SrCuAs (10-10)/PrOCl (001) | r²SCAN+rVV10 | work of separation W_sep 0.58 J m⁻² | smallest cross-interface atomic separation 2.59 Å | interface dipole Δ 0.09 eV
C2/c Cu6Sn5(001) on F-43m LuNiSb(110) | r²SCAN+rVV10 (remark: this method failed a lab check: work of separation) | work of separation W_sep 1.83 J m⁻²
monolayer InSe on Cd(0001) | r²SCAN+rVV10 | unrelaxed work of separation W_sep 0.379 J m⁻² | monolayer–substrate separation 3.263 Å | work function Φ of the contact 3.891 eV | VL shift on addition of the two-dimensional layer 0.269 eV
Co2FeGa (100) deposited on MgIn2S4 (100) | r²SCAN+rVV10 with HSE06 band edges (remark: this method failed a lab check: a barrier's change between two metals on one substrate) | n-type barrier height 0.32 eV | p-type barrier height 2.41 eV